Task: estimate the GW (G0W0@r2SCAN) result for a neutral O vacancy (5-fold site) in Ca2PtO4 (Cmmm) (28-atom cell).
Answer: theoretical largest spacing between adjacent energy levels near the Fermi level 3.209 eV and theoretical E_gap (HOMO-LUMO) 3.209 eV

Q: What does optB86b-vdW give for Ag_Mo in molybdic oxide-II (1 in 8)?
A: The total magnetic moment per cell is 3 μB and the maximum local spin moment is 1.418 μB.

Q: What does PBEsol give for the (100) surface plane of La-Ag-Al compound LaAg₄Al₂ (I4/mmm) (10.4 Å film)?
A: The surface energy σ is 1.25 J m-2.

Q: What does PBEsol+U give for Cl substituting for O (site 1 of 2) in Na5NpO6 (C2/m) (1 in 18)?
A: The total magnetic moment per cell is 1 μB and the maximum local spin moment is 0.995 μB.

Task: estimate the OFR2 result for mitrofanovite Pt₃Te₄.
Answer: DOS within ~0.4 eV of E_F 0.334 states/eV per atom

Task: estimate the HSE06 result for neutral V_Ge (site 2 of 2) in ordered Sn₀.₅Ge₀.₂Si₀.₃ (Imm2) (30-atom cell).
Answer: DOS within ~0.4 eV of E_F 0.176 states/eV per atom

Q: What does r2SCAN+SOC give for the La-Pd-Zn-Al compound La₂Pd₃Zn₄Al (P4̄m2)?
A: The DOS within ~0.4 eV of E_F is 0.529 states/eV per atom.

Task: estimate the HISS result for Al_Fe in Fe₂Si₃ (iron silicide) (P3̄m1) (1 in 18).
Answer: DOS within ~0.4 eV of E_F 0.329 states/eV per atom

Task: estimate the rev-vdW-DF2 result for Cd substituting for In in LaPdIn4Ga2 (P4/mmm) (1 in 16).
Answer: DOS within ~0.4 eV of E_F 0.299 states/eV per atom

Task: estimate the r²SCAN result for Ba_La (14-fold site) in La-Ag-Pb compound La₅AgPb₃ (P6₃/mcm) (1 in 20).
Answer: DOS within ~0.4 eV of E_F 0.873 states/eV per atom

Task: estimate the HSE06 result for the (010) surface plane of HfNb₂P (hafnium niobium phosphide) (Cmcm) (4.9 Å film).
Answer: E_vac − E_F 3.74 eV

Task: estimate the r²SCAN result for Cd3Hg2STe4 (P1).
Answer: E_form -0.44 eV per atom

Q: What does HSE06 give for the (010) surface of IrPTe (Pca21) (6.1 Å film)?
A: The theoretical energy gap is 1.53 eV.

Q: What does HSE06 give for neutral Sn_S (next to 4 Ge and 2 Sn) in SnGe₂STe₂ (Pm) (24-atom cell, from the pure elements) (remark: doubtful: it includes the strain energy of another functional's geometry)?
A: The defect formation energy is 1.85 eV.

Task: estimate the r²SCAN result for Ga_Ge in TiGeN₂O (Cc) (1 in 6).
Answer: total magnetic moment per cell 1 μB and maximum local spin moment 0.224 μB

Q: What does vdW-DF give for the (101̄0) surface plane of AlGeO₃ (P3̄1m) (8.4 Å film)?
A: The theoretical direct band gap is 3.074 eV.

Task: estimate the MACE-MPA-0 (machine-learned potential) result for YSc2N3 (P21/m) (remark: without LO-TO splitting).
Answer: highest phonon wavenumber at q = 0 (without LO–TO splitting) 622 cm-1

Task: estimate the PET-OMat-S (machine-learned potential) result for neutral V_Au (next to 3 Au, 2 Mg and 7 Pd) in Mg-Pd-Au compound Mg₂Pd₅Au₅ (C2/m) (36-atom cell, from the pure elements).
Answer: defect formation energy 1.31 eV

Q: What does PBEsol give for a 2D sheet of Hf₂NbTe₆ (hafnium niobium telluride)?
A: The E_vac − E_F is 4.62 eV.

Task: estimate the HISS result for the (010) surface plane of Ag-Al compound Ag₄Al₃ (Cm) (7.4 Å film).
Answer: DOS within ~0.2 eV of E_F 0.247 states/eV per atom

Task: estimate the PBEsol result for Mn₂LaGeSi (I4mm).
Answer: lowest optical phonon frequency at Γ (imaginary shown as negative) 139.8 cm-1

Task: estimate the r2SCAN-L result for Zn_Si (6-fold site) in benitoite-type BaSi₄O₉ (1 in 8).
Answer: total magnetic moment per cell 2 μB and maximum local spin moment 0.211 μB

Task: estimate the LAK result for a neutral Si vacancy (site 1 of 5) in GeSi11 (P31m) (36-atom cell).
Answer: theoretical largest spacing between adjacent energy levels near the Fermi level 0.330 eV and theoretical E_gap (HOMO-LUMO) 0.000 eV

Task: estimate the PET-OMat-S (machine-learned potential) result for ordered Pt₂Al₂.₅In₀.₅ (Cm).
Answer: V/N 17.0 Å^3/atom

Q: What does PBEsol give for Bi_Te (site 2 of 3) in In₄HgTe₃ (indium mercury telluride) (P2/c) (1 in 12)?
A: The DOS within ~0.4 eV of E_F is 0.380 states/eV per atom.

Task: estimate the r2SCAN+rVV10 result for Br_S in CdI2-type silicon(IV) sulfide (1 in 36).
Answer: substitutional energy 0.67 eV

Q: What does PBE0 give for ZnAs2 (P21/c)?
A: The theoretical largest spacing between adjacent energy levels near the Fermi level is 1.615 eV and the theoretical E_gap (HOMO-LUMO) is 1.615 eV.
In the lab, it shows a band gap of 0.92 eV.

Q: What does HSE06 give for neutral V_Pd in Ba-Pd-Ga compound BaPd₂Ga (Pmmn) (32-atom cell, from the pure elements) (remark: doubtful: it includes the strain energy of another functional's geometry)?
A: The defect formation energy is 1.54 eV.

Task: estimate the LDA result for the (010) surface plane of Bi₂AgO₃F (P2₁/m) (5.3 Å film) (remark: doubtful: it includes the strain energy of another functional's geometry).
Answer: surface energy σ 0.72 J m-2

Task: estimate the HSE06 result for the (001) surface plane of Ca-La-Ir compound Ca₂LaIr (Pnma) (9.8 Å film).
Answer: theoretical energy gap 0.00 eV

Task: estimate the r2SCAN+rVV10 result for TiSi₂ (titanium disilicide) (P3₂12).
Answer: DOS within ~0.4 eV of E_F 0.378 states/eV per atom

Task: estimate the LDA result for K₆MnTe₄ (potassium manganese telluride) (P6₃mc).
Answer: maximum local spin moment 4.049 μB